Calculated properties

With DFT-r2SCAN, we obtain for ScHfCo (space group C2/m) a Bader volume averaged over Sc sites of 12.6 Å3, a Bader volume averaged over Hf sites of 21.3 Å3 and a Bader volume averaged over Co sites of 22.1 Å3.
With DFT-r2SCAN, we obtain for monoclinic ZrPd8Al2 (space group C2/m, #12) a Bader volume averaged over Zr sites of 12.5 Å3, a Bader volume averaged over Pd sites of 17.7 Å3 and a Bader volume averaged over Al sites of 6.3 Å3.
With DFT-r2SCAN, we obtain for orthorhombic Ti3Pd2Si3 (space group Cmcm, #63) a Bader volume averaged over Ti sites of 11.1 Å3, a Bader volume averaged over Pd sites of 19.0 Å3 and a Bader volume averaged over Si sites of 16.2 Å3.
With r2SCAN+U, we obtain for monoclinic Ca2CoHfO6 (space group P2_1/c, #14) a Bader volume averaged over Ca sites of 11.3 Å3, a Bader volume averaged over Co sites of 6.6 Å3, a Bader volume averaged over Hf sites of 9.6 Å3 and a Bader volume averaged over O sites of 12.4 Å3.
Calculations on hexagonal Y8Pt (space group P-62m, #189) with DFT-r2SCAN yield a Bader volume averaged over Y sites of 29.6 Å3 and a Bader volume averaged over Pt sites of 37.3 Å3.
Calculations on Cs2Zn(N3)4 (space group Pca21) with DFT-r2SCAN yield a Bader volume averaged over Cs sites of 36.9 Å3, a Bader volume averaged over Zn sites of 11.3 Å3 and a Bader volume averaged over N sites of 15.6 Å3.
With r2SCAN+rVV10, we obtain for Nb3TeI4Cl3 (space group P3m1) a Bader volume averaged over Nb sites of 14.8 Å3, a Bader volume averaged over Te sites of 34.7 Å3, a Bader volume averaged over I sites of 39.4 Å3 and a Bader volume averaged over Cl sites of 28.5 Å3.
Calculations on TaPd15Sn4 (space group P4/mmm) with DFT-r2SCAN yield a Bader volume averaged over Ta sites of 12.8 Å3, a Bader volume averaged over Pd sites of 16.1 Å3 and a Bader volume averaged over Sn sites of 15.7 Å3.
Calculations on tetragonal VPd3Cu2 (space group P4/mmm, #123) with DFT-r2SCAN yield a Bader volume averaged over V sites of 10.5 Å3, a Bader volume averaged over Pd sites of 16.4 Å3 and a Bader volume averaged over Cu sites of 11.2 Å3.
With DFT-r2SCAN, we obtain for LaPd4Zn2Al (space group R-3m) a Bader volume averaged over La sites of 22.6 Å3, a Bader volume averaged over Pd sites of 20.8 Å3, a Bader volume averaged over Zn sites of 13.3 Å3 and a Bader volume averaged over Al sites of 6.3 Å3.
Calculations on monoclinic NiAu2Ga2 (space group P2_1/m, #11) with DFT-r2SCAN yield a Bader volume averaged over Ni sites of 11.8 Å3, a Bader volume averaged over Au sites of 20.7 Å3 and a Bader volume averaged over Ga sites of 13.3 Å3.
Calculations on C12H5N5O2S6 (space group P-1) with r2SCAN+rVV10 yield a Bader volume averaged over C sites of 9.7 Å3, a Bader volume averaged over H sites of 5.4 Å3, a Bader volume averaged over O sites of 15.9 Å3, a Bader volume averaged over N sites of 14.6 Å3 and a Bader volume averaged over S sites of 22.7 Å3.
With r2SCAN+rVV10, we obtain for Tl5PaS4 (space group C2/m) a Bader volume averaged over Tl sites of 30.6 Å3, a Bader volume averaged over Pa sites of 20.4 Å3 and a Bader volume averaged over S sites of 27.7 Å3.
With DFT-r2SCAN, we obtain for hexagonal Ti6MnGe2 (space group P-62m, #189) a Bader volume averaged over Ti sites of 12.2 Å3, a Bader volume averaged over Mn sites of 22.2 Å3 and a Bader volume averaged over Ge sites of 24.1 Å3.
With DFT-r2SCAN, we obtain for orthorhombic MgZrInGa (space group Pmmm, #47) a Bader volume averaged over Mg sites of 6.4 Å3, a Bader volume averaged over Zr sites of 18.9 Å3, a Bader volume averaged over In sites of 28.1 Å3 and a Bader volume averaged over Ga sites of 25.2 Å3.
Calculations on orthorhombic GaSiF5 (space group Immm, #71) with DFT-r2SCAN yield a Bader volume averaged over Ga sites of 23.3 Å3, a Bader volume averaged over Si sites of 2.4 Å3 and a Bader volume averaged over F sites of 15.3 Å3.
With DFT-r2SCAN, we obtain for tetragonal Ti2Pt2Cu (space group P4/mbm, #127) a Bader volume averaged over Ti sites of 9.6 Å3, a Bader volume averaged over Pt sites of 22.2 Å3 and a Bader volume averaged over Cu sites of 15.8 Å3.
Calculations on half-Heusler HfPtGe with DFT-r2SCAN yield a Bader volume averaged over Hf sites of 13.9 Å3, a Bader volume averaged over Pt sites of 24.7 Å3 and a Bader volume averaged over Ge sites of 19.2 Å3.
With DFT-r2SCAN, we obtain for orthorhombic LaFeGa2 (space group Cmcm, #63) a Bader volume averaged over La sites of 23.3 Å3, a Bader volume averaged over Fe sites of 16.2 Å3 and a Bader volume averaged over Ga sites of 20.9 Å3.
With DFT-r2SCAN, we obtain for SrAl2Ge2 (space group Pnma) a Bader volume averaged over Sr sites of 20.2 Å3, a Bader volume averaged over Al sites of 9.7 Å3 and a Bader volume averaged over Ge sites of 37.4 Å3.
With DFT-r2SCAN, we obtain for TbPO4 (space group P21/c) a Bader volume averaged over Tb sites of 13.4 Å3, a Bader volume averaged over P sites of 2.7 Å3 and a Bader volume averaged over O sites of 13.1 Å3.
Calculations on wattersite Hg5CrO6 with r2SCAN+U yield a Bader volume averaged over Hg sites of 24.1 Å3, a Bader volume averaged over Cr sites of 7.4 Å3 and a Bader volume averaged over O sites of 14.8 Å3.
Calculations on trigonal Ba3Mn2ScO9 (space group P-3m1, #164) with r2SCAN+U yield a Bader volume averaged over Ba sites of 20.3 Å3, a Bader volume averaged over Mn sites of 6.8 Å3, a Bader volume averaged over Sc sites of 8.3 Å3 and a Bader volume averaged over O sites of 12.1 Å3.
With DFT-r2SCAN, we obtain for L21 SmAg2In a Bader volume averaged over Sm sites of 18.6 Å3, a Bader volume averaged over Ag sites of 22.5 Å3 and a Bader volume averaged over In sites of 23.1 Å3.
With DFT-r2SCAN, we obtain for monoclinic Ca3ZnAl3 (space group C2/m, #12) a Bader volume averaged over Ca sites of 16.1 Å3, a Bader volume averaged over Zn sites of 28.1 Å3 and a Bader volume averaged over Al sites of 33.8 Å3.
Calculations on Mn2Co6C (space group Fm-3m) with DFT-r2SCAN yield a Bader volume averaged over Mn sites of 10.7 Å3, a Bader volume averaged over Co sites of 11.2 Å3 and a Bader volume averaged over C sites of 7.6 Å3.
With DFT-r2SCAN, we obtain for hexagonal LaY11 (space group P6/mmm, #191) a Bader volume averaged over La sites of 41.5 Å3 and a Bader volume averaged over Y sites of 33.3 Å3.
Calculations on orthorhombic Na2LaTcN4 (space group Pmn2_1, #31) with DFT-r2SCAN yield a Bader volume averaged over Na sites of 9.2 Å3, a Bader volume averaged over La sites of 22.7 Å3, a Bader volume averaged over Tc sites of 12.5 Å3 and a Bader volume averaged over N sites of 20.1 Å3.
With DFT-r2SCAN, we obtain for MnFe6P4 (space group P-6m2) a Bader volume averaged over Mn sites of 10.3 Å3, a Bader volume averaged over Fe sites of 9.9 Å3 and a Bader volume averaged over P sites of 14.1 Å3.
With DFT-r2SCAN, we obtain for monoclinic Ca2PuZrN4 (space group P2/m, #10) a Bader volume averaged over Ca sites of 12.0 Å3, a Bader volume averaged over Pu sites of 16.3 Å3, a Bader volume averaged over Zr sites of 11.4 Å3 and a Bader volume averaged over N sites of 15.4 Å3.
With DFT-r2SCAN, we obtain for cubic Hf6Ru7Ga16 (space group Fm-3m, #225) a Bader volume averaged over Hf sites of 15.3 Å3, a Bader volume averaged over Ru sites of 18.9 Å3 and a Bader volume averaged over Ga sites of 14.8 Å3.
Calculations on triclinic C20H17GeN (space group P-1, #2) with r2SCAN+rVV10 yield a Bader volume averaged over N sites of 22.8 Å3, a Bader volume averaged over H sites of 6.6 Å3, a Bader volume averaged over Ge sites of 12.1 Å3 and a Bader volume averaged over C sites of 11.6 Å3.